DFT results

evGW0 from r2SCAN predicts that 1T'''-moly disulfide has a lowest direct quasiparticle bandgap at the evGW₀ level of 1.17 eV.
evGW0 from r2SCAN predicts that ZnGeP2 in P-4m2 has a lowest direct quasiparticle bandgap at the evGW₀ level of 1.28 eV. As measured, ZnGeP2 (chalcopyrite, I-42d) has a smallest direct gap of 2.34 eV (298 K, at Gamma).
evGW0 from r2SCAN predicts that Hf2N2Se in Immm has a lowest direct quasiparticle bandgap at the evGW₀ level of 3.37 eV.
evGW0 from r2SCAN gives gamma-indium(II) selenide a lowest direct quasiparticle bandgap at the evGW₀ level of 1.52 eV. Measurements on it find a smallest direct gap of 1.35 eV (rhombohedral).